Calculated properties

amorphous InGaZnO4 of low density (5.24 g/cm³), H atom (neighbours Zn at 1.54 Å (which has 3 O), In at 2.31 Å (6 O); nearest O at 2.47 and 2.55 Å) at an O vacancy with one H 4.1 Å away (charge 0; as H on metal; the missing O was bonded to 2 In and 1 Zn; the metals nearest to the vacant site are In at 1.8 Å, In at 1.9 Å, Zn at 2.2 Å, Zn at 2.5 Å and In at 3.5 Å) by LAK on r²SCAN geometries (remark: a learned potential made the glass; this form is never the stable one in HSE06) -> Ns↑ − Ns↓ in the atom's PAW sphere 0.002 electrons